First-principles data

zinc metasilicate ilmenite by HSE06@PBE → calculated energy band gap 5.50 eV
AgPbAlAs2 [Pmmm] by PBE+D3(BJ) → calculated energy band gap 0.00 eV
AlBN2 [P3m1], +2.4% uniaxial deformation along [0001] by BLYP → calculated energy band gap 4.22 eV
HfZrTaO6 [P3m1] by PBE → calculated energy band gap 0.00 eV